DFT results

Calculations on triclinic BiMnO5V (space group P-1) (temperature: 600 K) with r2SCAN+U yield an a-axis phonon thermal conductivity κ_ph of 1.9 W/m·K, a lattice thermal conductivity along [010] of 1.6 W/m·K and a κ_L,c of 2.0 W/m·K.
Calculations on orthorhombic Ca3F2Sn (space group Cmcm) with r2SCAN yield a computed smallest valence-to-conduction band separation at the same k-point of 1.27 eV and a computed band gap with SOC of 1.21 eV.
Calculations on tetragonal In2S2Te (space group I41md) with r2SCAN and r2SCAN+rVV10 yield a static dielectric constant of 8.3.
With r2SCAN+rVV10, we obtain for Cu2HgGeTe3S (space group Cm) (remark: may be too low, without LO-TO splitting) a high-frequency edge of the phonon DOS of 329 cm^-1.